{"formula": "a-Si38Ge30Se32", "xc": "r2SCAN with HSE06's shift", "remark": "a learned potential made the glass", "index of refraction at 1550 nm": 3.516}
{"formula": "amorphous As22Si21Te57", "xc": "r2SCAN with HSE06's shift", "remark": "a learned potential made the glass", "index of refraction at 1550 nm": 3.365}
{"formula": "amorphous As33Sb16Se51", "xc": "r2SCAN with HSE06's shift", "remark": "a learned potential made the glass", "index of refraction at 1550 nm": 3.228}
{"formula": "a-Ge15Sb10Se75", "xc": "r2SCAN with HSE06's shift", "remark": "a learned potential made the glass", "index of refraction at 1550 nm": 2.748}
{"formula": "a-Ge21Sb10Se60Te9", "xc": "r2SCAN with HSE06's shift", "remark": "a learned potential made the glass", "index of refraction at 1550 nm": 2.728}
{"formula": "a-Si33Te49Se18", "xc": "r2SCAN with HSE06's shift", "remark": "a learned potential made the glass", "index of refraction at 1550 nm": 2.702}
{"formula": "a-Sb32Ge25S30Te13", "xc": "r2SCAN with HSE06's shift", "remark": "a learned potential made the glass", "index of refraction at 1550 nm": 4.316}
{"formula": "a-Si22Ge15Se39Te24", "xc": "r2SCAN with HSE06's shift", "remark": "a learned potential made the glass", "index of refraction at 1550 nm": 2.653}
{"formula": "a-Ge15As10Te46Se29", "xc": "r2SCAN with HSE06's shift", "remark": "a learned potential made the glass", "index of refraction at 1550 nm": 3.525}
{"formula": "a-Si12Se88", "xc": "r2SCAN with HSE06's shift", "remark": "a learned potential made the glass", "index of refraction at 1550 nm": 2.457}
{"formula": "a-Ge26Te45Se29", "xc": "r2SCAN with HSE06's shift", "remark": "a learned potential made the glass", "index of refraction at 1550 nm": 3.448}
{"formula": "a-Sb41Te59", "xc": "r2SCAN with HSE06's shift", "remark": "a learned potential made the glass", "index of refraction at 1550 nm": 5.085}
{"formula": "amorphous Ge50Sb13S21Se16", "xc": "r2SCAN with HSE06's shift", "remark": "a learned potential made the glass", "index of refraction at 1550 nm": 4.197}
{"formula": "amorphous Sb39Si21Te40", "xc": "r2SCAN with HSE06's shift", "remark": "a learned potential made the glass", "index of refraction at 1550 nm": 4.514}
{"formula": "a-Ga30Si11Te59", "xc": "r2SCAN with HSE06's shift", "remark": "a learned potential made the glass", "index of refraction at 1550 nm": 3.085}
{"formula": "amorphous Ge10Ga7Te53Se30", "xc": "r2SCAN with HSE06's shift", "remark": "a learned potential made the glass", "index of refraction at 1550 nm": 3.682}
{"formula": "a-As38Te46Se16", "xc": "r2SCAN with HSE06's shift", "remark": "a learned potential made the glass", "index of refraction at 1550 nm": 4.189}
{"formula": "a-Ge35Se65", "xc": "r2SCAN with HSE06's shift", "remark": "a learned potential made the glass", "index of refraction at 1550 nm": 2.540}
{"formula": "a-As40Se60", "xc": "r2SCAN with HSE06's shift", "remark": "a learned potential made the glass", "index of refraction at 1550 nm": 2.830}
{"formula": "a-Ge40S37Se23", "xc": "r2SCAN with HSE06's shift", "remark": "a learned potential made the glass", "index of refraction at 1550 nm": 2.596}
{"formula": "a-Ge24As16Se30Te30", "xc": "r2SCAN with HSE06's shift", "remark": "a learned potential made the glass", "index of refraction at 1550 nm": 3.491}
{"formula": "a-Ge22Si14Te64", "xc": "r2SCAN with HSE06's shift", "remark": "a learned potential made the glass", "index of refraction at 1550 nm": 3.585}
{"formula": "a-As30Ge9Se61", "xc": "r2SCAN with HSE06's shift", "remark": "a learned potential made the glass", "index of refraction at 1550 nm": 2.751}
{"formula": "a-Ge22Sb16Ga8Se54", "xc": "r2SCAN with HSE06's shift", "remark": "a learned potential made the glass", "index of refraction at 1550 nm": 3.231}
{"formula": "a-Ge40Sb22Te38", "xc": "r2SCAN with HSE06's shift", "remark": "a learned potential made the glass", "index of refraction at 1550 nm": 5.065}
{"formula": "amorphous As30Se70", "xc": "r2SCAN with HSE06's shift", "remark": "a learned potential made the glass", "index of refraction at 1550 nm": 2.810}
{"formula": "a-In12Ge11Te77", "xc": "r2SCAN with HSE06's shift", "remark": "a learned potential made the glass", "index of refraction at 1550 nm": 4.535}
{"formula": "a-Ge21Sn12Se67", "xc": "r2SCAN with HSE06's shift", "remark": "a learned potential made the glass", "index of refraction at 1550 nm": 2.586}
{"formula": "a-As35Te53S12", "xc": "r2SCAN with HSE06's shift", "remark": "a learned potential made the glass", "index of refraction at 1550 nm": 4.117}
{"formula": "a-Si26Se74", "xc": "r2SCAN with HSE06's shift", "remark": "a learned potential made the glass", "index of refraction at 1550 nm": 2.151}
{"formula": "amorphous As26Se45Te29", "xc": "r2SCAN with HSE06's shift", "remark": "a learned potential made the glass", "index of refraction at 1550 nm": 3.485}
{"formula": "a-Sb30Si18Ge10Te42", "xc": "r2SCAN with HSE06's shift", "remark": "a learned potential made the glass", "index of refraction at 1550 nm": 4.566}